Simulation summary

| crystal | experiment | method | remark | result |
|---|---|---|---|---|
| β-Ga2O3(100) covered by Ru2P | - | r2SCAN with HSE06 band edges | this method failed its lab check | electron barrier 0.75 eV; hole barrier 3.44 eV |
| tetragonal Ag2ZnSnS4(103) covered by tetragonal Nb3B2(110) | - | r2SCAN+rVV10 with HSE06 band edges | this method failed a lab check: a barrier's change between two metals on one substrate | electron barrier 0.76 eV; hole barrier 0.56 eV |
| GaP(110) covered by Dy | - | r2SCAN with HSE06 band edges | this method failed a lab check: a barrier's change between two contacts on one III–V crystal; this method failed a lab check: a barrier's change between two nitrides or other such compounds on Si or Ge; 4f levels left out | electron barrier 1.29 eV; hole barrier 0.95 eV |
| In(101) bonded to ZrO2(100) (polar orthorhombic hafnia type) | - | r2SCAN+rVV10 with HSE06 band edges | - | electron barrier 1.33 eV |
| Ni(111) on Ta2O5(111) (B-type pentoxide structure) | - | r2SCAN+rVV10 with HSE06 band edges | - | electron barrier 1.25 eV |
| AlP(001) covered by HfN | - | r2SCAN with HSE06 band edges | this method failed a lab check: a barrier's change between two contacts on one III–V crystal; this method failed a lab check: a barrier's change between two nitrides or other such compounds on Si or Ge | electron barrier 0.43 eV; hole barrier 1.83 eV |
| tetragonal CaGeN2(110) covered by cubic CoAl(111) | - | r2SCAN+rVV10 with HSE06 band edges | this method failed a lab check: a barrier's change between two metals on one substrate | electron barrier 2.31 eV; hole barrier 1.70 eV |
| cubic GaN(100) covered by hexagonal Ti3Al(10-10) | - | r2SCAN+rVV10 with HSE06 band edges | this method failed a lab check: a barrier's change between two metals on one substrate | electron barrier 0.61 eV; hole barrier 2.40 eV |
| GaN(10-10) covered by ZrC | - | r2SCAN with HSE06 band edges | this method failed its lab check | electron barrier 0.90 eV; hole barrier 2.26 eV |
| Ge(100) covered by Ti | Ti on Ge: Schottky barrier for electrons = 0.56 eV (n-type) | r2SCAN with HSE06 band edges | - | electron barrier 0.45 eV; hole barrier 0.21 eV |
| 1L PtSe2 in contact with ZrN(100) | - | r2SCAN+rVV10 with HSE06 band edges | this method failed a lab check: a barrier's change between two contacts, against spectra | electron barrier 0.635 eV; hole barrier 1.106 eV |
| ScIn3 on 6H-SiC(0001) | - | r2SCAN with HSE06 band edges | this method failed its lab check | electron barrier 0.78 eV; hole barrier 2.13 eV |
| P6/mmm HfB2(10-11) on F-43m TaRuSb(110) | - | r2SCAN+rVV10 with HSE06 band edges | this method failed a lab check: a barrier's change between two metals on one substrate | electron barrier 0.73 eV; hole barrier 0.52 eV |
| InP(100) covered by MoSi2 | - | r2SCAN with HSE06 band edges | this method failed a lab check: a barrier's change between two contacts on one III–V crystal; this method failed a lab check: a barrier's change between two nitrides or other such compounds on Si or Ge | electron barrier 0.41 eV; hole barrier 0.93 eV |
| orthorhombic AlO2H(100) covered by orthorhombic SrSn(010) | - | r2SCAN+rVV10 with HSE06 band edges | this method failed a lab check: a barrier's change between two metals on one substrate | electron barrier 1.81 eV; hole barrier 6.04 eV |
| orthorhombic Si2N2O(110) covered by cubic NdTe(100) | - | r2SCAN+rVV10 with HSE06 band edges | this method failed a lab check: a barrier's change between two metals on one substrate; 4f levels left out | electron barrier 3.44 eV; hole barrier 3.21 eV |
| Zr2Ag on diamond(111) | - | r2SCAN with HSE06 band edges | this method failed its lab check | electron barrier 3.78 eV; hole barrier 1.52 eV |
| Si(110) covered by EuSi2, with Sb segregation | - | r2SCAN with HSE06 band edges | this method failed its lab check | electron barrier 0.27 eV; hole barrier 0.84 eV |
| rhombohedral CuGaO2(01-12) covered by orthorhombic LaRh(111) | - | r2SCAN+rVV10 with HSE06 band edges | this method failed a lab check: a barrier's change between two metals on one substrate | electron barrier 0.64 eV; hole barrier 1.80 eV |
| AlN(000-1) covered by Tb | - | r2SCAN with HSE06 band edges | this method failed its lab check; 4f levels left out | electron barrier 2.22 eV; hole barrier 3.38 eV |
| Si(111) covered by LaGe | - | r2SCAN with HSE06 band edges | - | electron barrier 0.25 eV; hole barrier 0.87 eV |
| Si(100) covered by V3Pd | - | r2SCAN with HSE06 band edges | this method failed its lab check | electron barrier 0.53 eV; hole barrier 0.59 eV |
| AlSb(110) covered by Ba | - | r2SCAN with HSE06 band edges | this method failed a lab check: a barrier's change between two contacts on one III–V crystal; this method failed a lab check: a barrier's change between two nitrides or other such compounds on Si or Ge | electron barrier 0.84 eV; hole barrier 0.73 eV |
| tetragonal Ba2ZrS4(001) covered by cubic Mo3Si(100) | - | r2SCAN+rVV10 with HSE06 band edges | this method failed a lab check: a barrier's change between two metals on one substrate | electron barrier -1.23 eV; hole barrier 2.59 eV |